{"formula": "WNbHfC3 (11-20) surface", "sg": "P3m1, trigonal", "case": "6.3 Å slab", "xc": "r²SCAN", "density of states within about 0.2 eV of the Fermi level [states/eV per atom]": 0.483}
{"formula": "ZnCuSn2O6", "sg": "R3", "xc": "MS2", "remark": "doubtful: it includes the strain energy of another functional's geometry", "energy of formation [eV/atom]": -1.3}